{"formula": "SiO2 (amorphous, ordinary density, from bond switching)", "case": "reaction Si-O + H2O → Si-OH + H-O of one molecule with one Si-O bond, one typical bond, r = 1.61 Å, θ(Si–O–Si) = 166°, nearest neighbors of attacked Si: 4 O, of leaving O: 2 Si", "xc": "r2SCAN+rVV10", "remark": "this method missed its lab check on reaction energies; the glass is a bond-switching model; other bonds change too; the attacked bond doesn't fully break", "reaction energy ΔE referenced to the isolated molecule and the bare glass, negative if favorable [eV]": 0.36}
{"formula": "reaction Ru(chd)(CO)2* → Ru(chd)(CO)* + CO* on Ru(10-15)", "case": "chd: 1,3-cyclohexadiene", "xc": "RPBE//rev-vdW-DF2", "remark": "this method puts whole depositions too far uphill", "ΔE_rxn (species adsorbed separately) [eV]": 0.00}
{"formula": "reaction Ni(dmap)2* + H* → Ni(dmap)* + Hdmap* on Ni(111)", "case": "Hdmap: 1-dimethylamino-2-propanol, dmap: 1-dimethylamino-2-propoxide", "xc": "rev-vdW-DF2", "remark": "this method puts whole depositions too far uphill", "ΔE_rxn (species adsorbed separately) [eV]": 0.39}
{"formula": "splitting of chemisorbed HF into fluorine and hydrogen adatoms on Mo(321) pre-covered by fluorine at 10.8 atoms/nm²", "case": "surface cell area 1.11 nm²", "xc": "optB88-vdW//rev-vdW-DF2", "remark": "not checked against measurements", "ΔE_rxn (species adsorbed separately) [eV]": -0.69}
{"formula": "Si(110) with H termination away from the reaction site", "case": "reaction GeCl2(g) → GeCl2* (addition to dangling bonds; the Ge atom bridges the two sites) at two bonded surface atoms (bare Ge and bare Ge), 1.25 nm² surface cell", "xc": "rev-vdW-DF2//r2SCAN+rVV10", "remark": "not checked against measurements", "overall reaction energy, from the separated reactants to the product [eV]": -0.65}
{"formula": "amorphous Al2O3 with 7.2 OH per nm²", "case": "reaction Mo(C6H6)2 → Mo(C6H6)* + C6H6, 1.11 nm² cell", "xc": "r2SCAN+rVV10", "remark": "not checked against measurements; a structure isn't fully relaxed; one patch of a glass that a learned potential made; other bonds change too; the slab has a lower form", "overall energy change of reaction from isolated reactants to isolated products [eV]": 0.82}
{"formula": "Al(CH2CHCH2)(C2H5)2* dissociation into Al(C2H5)2* and CH2CHCH2* on the Al/Ni-terminated NiAl(110) surface", "xc": "r2SCAN+rVV10//rev-vdW-DF2", "remark": "this method puts whole depositions too far uphill", "ΔE_rxn (species adsorbed separately) [eV]": -0.15}
{"formula": "clean (0001) surface of cobalt", "case": "reaction Hf(NMe2)4 → C8H23HfN4* + H* (by C-H scission; Hf(NMe2)4 = tetrakis(dimethylamido)hafnium) at a full inhibitor layer of aniline (bound by aniline → C6H6N* + ½ H2; 2.0 per nm²), 1.47 nm² supercell", "xc": "optB88-vdW//r2SCAN+rVV10", "remark": "not checked against measurements; the inhibitors move aside, over an unknown barrier", "reaction energy from the separated reactants to the adsorbed products [eV]": -0.74}
{"formula": "CH3OH* ⟶ CH2OH* + H* at the Si-terminated (011) facet of PtSi (lattice constants b < a < c)", "xc": "r2SCAN+rVV10//rev-vdW-DF2", "remark": "not checked against measurements", "ΔE_rxn (species adsorbed separately) [eV]": -0.59}
{"formula": "a-HfO2 with a surface OH coverage of 6.7 per nm²", "case": "reaction HfCl4 → HfCl3* + Cl* at a full inhibitor layer of butylphosphonic acid (bound by BuPO3H2 + OH* → PC4H10O3* + H2O; 3.3 per nm²), less one molecule per cell,, 1.19 nm² supercell", "xc": "HSE06-D3(BJ)//r2SCAN+rVV10", "remark": "not checked against measurements; one patch of a glass that a learned potential made", "reaction energy from the separated reactants to the adsorbed products [eV]": -2.07}
{"formula": "amorphous SiO_x (x = 1.75) in a supercell of composition Si40O70", "case": "reaction Si-O + NH3 → Si-NH2 + H-O of one molecule with one Si-O bond, single site chosen for a low-energy product: bond length 1.63 Å, Si under attack with 4 O neighbors, departing O with 2 Si neighbors and a bond angle of 139°", "xc": "rev-vdW-DF2 on r2SCAN+rVV10 geometries", "remark": "the same calculation in r2SCAN+rVV10 missed its lab check on reaction energies; the glass is a bond-switching model", "reaction energy ΔE referenced to the isolated molecule and the bare glass, negative if favorable [eV]": -0.08}
{"formula": "dissociation of adsorbed IrI into Ir and I adatoms on Si-terminated IrSi(011) (lattice constants b < a < c)", "xc": "rev-vdW-DF2", "remark": "this method puts whole depositions too far uphill", "ΔE_rxn (species adsorbed separately) [eV]": 0.56}
{"formula": "Al(CH3CH(CH2)CH3)(CH3)* → Al(CH3)* + CH3CH(CH2)CH3* on the Al-terminated Al3Ta(110) surface", "xc": "optB88-vdW//rev-vdW-DF2", "remark": "this method puts whole depositions too far uphill", "ΔE_rxn (species adsorbed separately) [eV]": 0.22}
{"formula": "IrF2(ads) → IrF(ads) + F(ads) on the Ir(111) surface", "xc": "r2SCAN+rVV10//rev-vdW-DF2", "remark": "this method puts whole depositions too far uphill", "ΔE_rxn (species adsorbed separately) [eV]": -0.38}
{"formula": "the reaction Ti(N(CH3)2)2(NH3)* → Ti(N(CH3)2)2(NH2)* + H* on N/Ti-terminated TiN(100)", "xc": "rev-vdW-DF2", "remark": "this method puts whole depositions too far uphill", "ΔE_rxn (species adsorbed separately) [eV]": -0.28}
{"formula": "surface reaction PO(ads) → O(ads) + P(ads) on Al-terminated θ-CuAl2(001)", "xc": "RPBE//rev-vdW-DF2", "remark": "not checked against measurements", "ΔE_rxn (species adsorbed separately) [eV]": -1.70}